PBE0-D3(BJ)//ωB97X-D3(BJ) run on gas-phase dissociative ionization e⁻ + YCl3(PMe3) → YCl2(PMe3)⁺ + Cl + 2 e⁻ (remark: not checked against measurements) finished: minimum energy thermochemically required for the reaction at 0 K = 10.88 eV